Formula & System & Functional & Remark & Segregation energy at the most favourable site relative to the corresponding bulk NiSi site, negative if bound [eV] \\
\hline
Cu-for-Si substitution at the (011) twin boundary of MnP-structure NiSi & 1.51 solute atoms per nm² & PBEsol & not checked against measurements; the solute's site lies off the boundary plane & 0.10 \\